Computed values

At the r2SCAN level, a (110) slab of L21 AlTaCo₂ shows an adsorption energy of C by r2SCAN of 0.814 eV, an adsorption energy of CH3 by r2SCAN of -0.08 eV and an adsorption energy of C less that of CH3 by r2SCAN of 0.89 eV.

At the r2SCAN level, the (101) surface of HfCoNi [Imma] shows an adsorption energy of C by r2SCAN of 0.859 eV.

According to r2SCAN, a (110) slab of intermetallic FeCo₂ [No. 123] has an adsorption energy of C by r2SCAN of 1.906 eV, an adsorption energy of CH3 by r2SCAN of 0.25 eV and an adsorption energy of C less that of CH3 by r2SCAN of 1.66 eV.

At the r2SCAN level, Rh5B2 [C2/c] shows an adsorption energy of C by r2SCAN of 1.41 eV.

According to r2SCAN, the (110) surface of LiRhGa2 [Fm-3m] (slab: large) has an adsorption energy of C by r2SCAN of 3.296 eV.

At the r2SCAN level, TaW4Mo4 [I4/mmm] (remark: +0.73 eV on another face) shows an adsorption energy of C by r2SCAN of 1.10 eV.

At the r2SCAN level, a (001) slab of δ′-Ti₂N (slab: large) shows an adsorption energy of C by r2SCAN of -0.89 eV.

At the r2SCAN level, a (113) slab of intermetallic Hf₂Pt₉Cd [No. 123] (slab: large) shows an adsorption energy of C by r2SCAN of 1.46 eV, an adsorption energy of O by r2SCAN of -0.11 eV and an adsorption energy of C less that of O by r2SCAN of 1.577 eV.

According to r2SCAN, a (210) slab of holmium palladium silver arsenide Ho₄Pd₃AgAs₄ [No. 6] has an adsorption energy of C by r2SCAN of 3.172 eV, an adsorption energy of CH3 by r2SCAN of 0.48 eV and an adsorption energy of C less that of CH3 by r2SCAN of 2.69 eV.